DFT results

Within DFT (r2SCAN), Mn₂Zn (I4/mmm, tetragonal) is found to have an electronic DOS at the Fermi energy of 0.63 per eV per atom.
Within DFT (r2SCAN), Sc₈RhSn₂ (Immm, orthorhombic) is found to have an electronic DOS at the Fermi energy of 0.68 per eV per atom.